Computed values

## TiNb2Ni2Ru (I4/mmm)
r²SCAN+rVV10 results
V/N: 14.2 A^3/atom